{"formula": "dried amorphous SiO2 with 1.4 × 10¹⁴ free OH/cm² and strained, exposed surface Si", "case": "reaction SiMe3(NMe2) → SiMe3* + NMe2* (opening one of the surface's Si-O bonds; SiMe3(NMe2) = (dimethylamino)trimethylsilane), 1.45 nm² supercell", "xc": "rev-vdW-DF2//r²SCAN+rVV10", "remark": "r2SCAN+rVV10 missed its lab check on barriers; a lower path may exist; an unconfirmed saddle; one patch of a glass that a learned potential made; the slab has a lower form", "transition-state energy relative to the adsorbed state [eV]": 0.95, "transition-state energy referenced to the reactants at infinite separation [eV]": -0.76}
{"formula": "Si(100)-(2×1) slab fully H-capped at the dimers, one H per dimer atom", "case": "etch step (*Si)2(*SiH)SiH + Cl2(g) → (*Si)2SiHCl + *SiHCl (Cl2 breaking the Si-Si dimer bond), 1.18 nm² surface cell", "xc": "HSE06-D3(BJ)//r²SCAN+rVV10 with a ωB97M-V cluster correction", "remark": "r2SCAN+rVV10 missed its lab check on barriers; a lower path may exist", "intrinsic barrier from the adsorbed state [eV]": 0.84, "energy of the TS referenced to the separated reactants [eV]": 0.63, "reverse activation barrier, E_a,rev [eV]": 4.23, "effective barrier, defined as the largest rise from any state to a later state [eV]": 0.84}
{"formula": "Si0.5Ge0.5(100)-(2×1), with one H on each dimer atom", "case": "etch step (*Ge)(*GeH)(*Si)SiF + HF(g) → (*Ge)(*Si)SiF2 + *GeH2 (HF breaking the Si-Ge dimer bond), at a site where one Si atom starts bonded to F at 1.61, Si at 2.36, Ge at 2.39, Ge at 2.45 Å, 1.22 nm² cell", "xc": "ωB97M-V//r²SCAN+rVV10", "remark": "r2SCAN+rVV10 missed its lab check on barriers; one random arrangement of the alloy", "intrinsic barrier from the adsorbed state [eV]": 1.52, "energy of the TS referenced to the separated reactants [eV]": 1.14, "reverse activation barrier, E_a,rev [eV]": 2.71}